Calculated properties

When yttrium ruthenate pyrochlore is calculated with r2SCAN, the Y 4d orbital occupancy per atom is 1.1, the VBM-referenced center of mass of the occupied Y 4d partial DOS is -4.69 eV, the Ru 4d orbital occupancy per atom is 5.9, the VBM-referenced center of mass of the occupied Ru 4d partial DOS is -3.61 eV, the O 2p orbital occupancy per atom is 4.9 and the VBM-referenced center of mass of the occupied O 2p partial DOS is -4.30 eV. We ran r2SCAN on ScCo2Ga (space group Fm-3m, no. 225) and found that its electronic density of states at the Fermi level N(EF) is 0.42 per eV per atom. We ran r2SCAN on AgZn3 (space group Cmcm, no. 63) and found that its calculated energy gap is 0.0 eV. In experiments on Ag0.25Zn0.75 (alloy, P63/mmc), the band gap is 0 eV (a metal, no gap). We ran r²SCAN+rVV10 on the Mössbauer hyperfine parameters of 121Sb in K2AgSb (space group Cmcm, no. 63) and found that its Sb isomer shift relative to InSb is 1.12 mm/s, its eQV_zz(Sb) is 4.06 mm/s, its antimony electric field gradient (Vzz) is -9.27 ×10²¹ V/m² and its Sb quadrupolar asymmetry parameter ηQ is 0.77. We ran r2SCAN on Sc4Ni2In5 (space group P2/m) and found that its average Bader volume per Sc atom is 12.0 Å³, its average Bader volume per Ni atom is 19.1 Å³ and its average Bader volume per In atom is 27.5 Å³. When La3Pt2ZnIn3 (space group P-62m, no. 189) is calculated with r2SCAN, the average Bader volume per La atom is 22.2 Å³, the average Bader volume per Pt atom is 28.6 Å³, the average Bader volume per Zn atom is 19.4 Å³ and the average Bader volume per In atom is 24.8 Å³. When Ba2Pd3In4Sn (space group P-4m2, no. 115) is calculated with r2SCAN, the interband contribution to ε2 at 3 eV is 8.2 and the interband contribution to ε2 at 5 eV is 4.8. We ran r2SCAN on TaCoIrZn (space group F-43m) and found that its highest spin moment in any atom-centred sphere is 1.52 Bohr magnetons.